At the ωB97M-V with measured sublimation enthalpies and rev-vdW-DF2's formation energy of the solid level, the reaction Sc(acac)3(g) + SiH3Cl(g) → ScSi(s) + 9/4 CH3C(O)CHCCH2(g) + 15/4 CO(g) + 19/4 H2(g) + HCl(g) (acac: acetylacetonate) (remark: this method missed its lab check) shows an enthalpy of reaction at 298 K of 13.57 eV.
According to CCSD(T) with measured sublimation enthalpies, the reaction Ir(C2H4)2(acac)(g) + 21/4 O2(g) → Ir(s) + 2 C2H4(g) + 4 CO2(g) + CO(g) + 7/2 H2O(g) (acac: acetylacetonate) has an enthalpy of reaction at 298 K of -22.46 eV.
At the ωB97M(2) with measured sublimation enthalpies level, the reaction MoO2(acac)2(g) + 11/3 O3(g) → Mo(s) + 10 CO(g) + 7 H2O(g) (acac: acetylacetonate) (remark: the same calculation in ωB97M-V missed its lab check) shows an enthalpy of reaction at 298 K of -22.15 eV.
According to ωB97M(2) with measured sublimation enthalpies and rev-vdW-DF2's formation energy of the solid, the reaction 3 Cu(P(CH3)3)Cp(g) + 3/2 [Al(CH3)2Cl]2(g) → Cu3Al(s) + Al(CH3)2Cp(g) + AlCl3(g) + 2 CpH(g) + 3 P(CH3)3(g) + 2 C2H4(g) + H2(g) (remark: the same calculation in ωB97M-V missed its lab check) has an enthalpy of reaction at 298 K of 4.38 eV.
According to ωB97M-V with measured sublimation enthalpies and rev-vdW-DF2's formation energy of the solid, the reaction 2 NiCp2(g) + 3 Al(CH3)3(g) → Ni2Al3(s) + 69/14 CpH(g) + 61/14 CH4(g) (remark: this method missed its lab check) has an enthalpy of reaction at 298 K of -4.50 eV.
According to ωB97M(2) with measured sublimation enthalpies, the reaction Ni(iPr-dad)2(g) + 24 H2O(g) → Ni(s) + 12 CO2(g) + 4 HCN(g) + 38 H2(g) (iPr-dad: 1,4-diisopropyl-1,4-diazabutadiene) (remark: the same calculation in ωB97M-V missed its lab check) has an enthalpy of reaction at 298 K of 16.82 eV.
According to ωB97M(2) with measured sublimation enthalpies and rev-vdW-DF2's formation energy of the solid, the reaction Al(CH3CH(CH2)CH3)3(g) + Ru(dmbd)(CO)3(g) → RuAl(s) + dmbd(g) + 3 CH3C(CH2)CH3(g) + 3 CO(g) + 3/2 H2(g) (dmbd: 2,3-dimethylbutadiene) (remark: the same calculation in ωB97M-V missed its lab check) has an enthalpy of reaction at 298 K of 3.13 eV.
At the ωB97M(2) with measured sublimation enthalpies and rev-vdW-DF2's formation energy of the solid level, the reaction Ni(dmap)2(g) + 2/3 Si3H8(g) → NiSi2(s) + Hdmap(g) + CH3N(CH3)CH2C(CH3)O(g) + 8/3 H2(g) (Hdmap: 1-dimethylamino-2-propanol, dmap: 1-dimethylamino-2-propoxide) (remark: the same calculation in ωB97M-V missed its lab check) shows an enthalpy of reaction at 298 K of -0.77 eV.
According to ωB97M-V with measured sublimation enthalpies, the reaction Co(Me-amd)2(g) + 5/4 SiH4(g) → Co(s) + 5/4 [CH3][N]1[SiH]2[N]([CH3])[C]12[CH3](g) + 3/2 CH2NH(g) + 3/2 CH4(g) (Me-amd: N,N'-dimethylacetamidinate) (remark: this method missed its lab check) has an enthalpy of reaction at 298 K of -0.25 eV.
According to CCSD(T) with measured sublimation enthalpies and rev-vdW-DF2's formation energy of the solid, the overall reaction MoF<sub>5</sub>(g) + (13/2) Si<sub>2</sub>Cl<sub>6</sub>(g) = MoSi<sub>2</sub>(s) + (39/4) SiCl<sub>4</sub>(g) + (5/4) SiF<sub>4</sub>(g) has an enthalpy of reaction at 298 K of -10.62 eV.
According to ωB97M-V with measured sublimation enthalpies and rev-vdW-DF2's formation energy of the solid, the reaction TiCpCl3(g) + 7 SiH3Cl(g) → TiSi2(s) + 5 SiCl2(g) + 5/2 C2H2(g) + 21/2 H2(g) (remark: this method missed its lab check) has an enthalpy of reaction at 298 K of 11.32 eV.
At the ωB97M-V with measured sublimation enthalpies level, the reaction W((CH3)3CN)2(N(CH3)2)2(g) + BH3(g) → W(s) + BH2N(CH3)2(g) + HN(CH3)2(g) + 3 C2H4(g) + 2 HCN(g) + 2 H2(g) (remark: this method missed its lab check) shows an enthalpy of reaction at 298 K of 3.91 eV.
At the ωB97M-V with measured sublimation enthalpies level, the reaction Ru(hfac)2(CO)2(g) + 7/2 O2(g) → Ru(s) + 5 CF2O(g) + CO2(g) + 6 CO(g) + 2 HF(g) (hfac: hexafluoroacetylacetonate) (remark: this method missed its lab check) shows an enthalpy of reaction at 298 K of -11.09 eV.
At the CCSD(T) with measured sublimation enthalpies level, the reaction Rh(acac)(cod)(g) + 19 H2O(g) → Rh(s) + 8 CO2(g) + 5 CO(g) + 57/2 H2(g) (acac: acetylacetonate, cod: 1,5-cyclooctadiene) shows an enthalpy of reaction at 298 K of 12.55 eV.
At the ωB97M-V with measured sublimation enthalpies and rev-vdW-DF2's formation energy of the solid level, the reaction 5 Mo((CH3)3CN)2(N(CH3)2)2(g) + 3/2 Si2H6(g) → Mo5Si3(s) + 10 CH3C(CH2)CH3(g) + 20 HCN(g) + 59/2 H2(g) (remark: this method missed its lab check) shows an enthalpy of reaction at 298 K of 25.10 eV.
At the ωB97M(2) with measured sublimation enthalpies level, the reaction Cu(hfac)2(g) + 21/8 O2(g) → Cu(s) + 5/2 CF4(g) + 7/4 CO2(g) + 23/4 CO(g) + 2 HF(g) (hfac: hexafluoroacetylacetonate) (remark: the same calculation in ωB97M-V missed its lab check) shows an enthalpy of reaction at 298 K of -10.90 eV.
At the ωB97M-V with measured sublimation enthalpies and rev-vdW-DF2's formation energy of the solid level, the reaction 5 Ti(N(CH3)2)2Cl2(g) + 22 SiHCl3(g) → Ti5Si3(s) + 19 SiCl4(g) + 10 CH3NCH2(g) + 16 H2(g) (remark: this method missed its lab check) shows an enthalpy of reaction at 298 K of 11.11 eV.